First-principles data

| formula | symmetry | case | functional | remark | CBM depth below vacuum [eV] | measured |
|---|---|---|---|---|---|---|
| monoclinic Cu3POSe3 | Cm | (110) surface, top layer half a layer of Se, then Cu, from the bulk band edges | HSE06 | - | 4.31 | - |
| orthorhombic Ho3GaS6 | Cmc21 | (110) surface, top layer S, then Ho, from the bulk band edges | r2SCAN | 4f levels left out | 3.50 | - |
| tetragonal Zr3GeO8 | I-42m | (112) surface, top layer O, then O and 2 O, from the bulk band edges | r2SCAN | - | 2.85 | - |
| triclinic La5Mo2O12 | P1 | (010) surface, top layer O (out of 4 O), then LaMo2O4, from the bulk band edges | HSE06 | - | 3.62 | - |
| CaCl2-type platinum dioxide | - | (100) surface, top layer O, then Pt, from the bulk band edges | r2SCAN | - | 6.71 | - |
| hexagonal BaHfSi3O9 | P-6c2 | (0001) surface, top layer half a layer of BaHf, then 3 O, from the bulk band edges | r2SCAN | - | -1.59 | - |
| wolframite-type magnesium molybdate | - | (001) surface, top layer O, then O, from the bulk band edges | r2SCAN | - | 5.37 | - |
| wurtzite ZnSe | P63mc | (21-30) surface, ending in ZnSe over ZnSe, from the bulk band edges | r2SCAN | - | 3.98 | ZnSe (cubic, F-43m): electron affinity 4.09 eV |
| AlVO3 | P-1 | (010) surface, ending in O over Al, from the bulk band edges | HSE06 | - | 3.88 | - |
| orthorhombic MgGeN2 | Pna21 | (010) surface, ending in N over MgGe, from the bulk band edges | HSE06 | - | 2.29 | - |
| Cs3MnO3 | P-1 | (010) surface, ending in Cs over Cs and 2 O, from the bulk band edges | HSE06 | The ionisation energy lies outside the usual range, so it may be wrong | -1.22 | - |
| triclinic V2Te2O7F2 | P-1 | (010) surface, top layer O, then F, from the bulk band edges | r2SCAN+U+rVV10 | - | 4.50 | - |
| rhombohedral lanthanum nickel manganite | R-3 | (10-11) surface, top layer half a layer of Ni, then O, from the bulk band edges | r2SCAN+U | - | 2.52 | - |
| orthorhombic KCuZrSe3 | Cmcm | (001) surface, top layer half a layer of KCuSe, then Se, from the bulk band edges | HSE06 | - | 3.89 | - |
| rhombohedral Ba2CaB6O12 | R-3c | (10-14) surface, top layer O (out of BaO), then Ba (out of BaO) and B, from the bulk band edges | r2SCAN | - | 1.37 | - |
| Ir2S3 | Pbcn | (010) surface, ending in S over 2 S, from the bulk band edges | HSE06 | - | 4.52 | - |
| Cd3Zn2TeSe4 | Imm2 | (152) surface, ending in CdZn2TeSe3 over Cd2Se, from the bulk band edges | HSE06 | - | 4.45 | - |
| monoclinic Sr6Si2O | P21/c | (010) surface, top layer Sr, then Sr and Si, from the bulk band edges | r2SCAN | - | 1.63 | - |
| angelellite (Fe4O3(AsO4)2) | P-1 | (001) surface, top layer O, then Fe, from the bulk band edges | HSE06 | - | 4.31 | - |
| beta-Zr2N2S | - | (10-12) surface, top layer Zr, then N, from the bulk band edges | HSE06 | - | 2.33 | - |
| trigonal BaZnMo2O8 | P-3m1 | (01-12) surface, top layer 2 O, then O, from the bulk band edges | r2SCAN | - | 3.37 | - |
| tetragonal RuGa3 | P42/mnm | (111) surface, top layer Ga, then 2 Ga, from the bulk band edges | r2SCAN | - | 4.11 | - |
| triclinic SrZr(PO4)2 | P-1 | (011) surface, top layer O, then 2 O, from the bulk band edges | r2SCAN | - | 3.03 | - |
| monoclinic C8H4ClN2OTl | P21/c | (011) surface, top layer N (out of ON), then half a layer of C, TlCl, O, O (out of ON) and C, from the bulk band edges | r2SCAN+rVV10 | - | 2.63 | - |